crystal, case, functional, result
gaseous GaF3(py)⁺, "doublet, in loosely held pieces, cation of: trifluoro(pyridine)gallium", ωB97X-D3(BJ), shortest Ga–F distance 1.708 Å; r(Ga-N) 3.552 Å
gaseous [GaF3]2, -, PBE0-D3(BJ), shortest Ga-F bond length (center to ligand) 1.713 Å; longest Ga–F distance from central atom to ligand 1.897 Å; intrinsic atomic orbital charge on the central Ga 1.57 e; atoms-in-molecules (AIM) charge of the central Ga atom 2.12 e; central atom–central atom distance 2.907 Å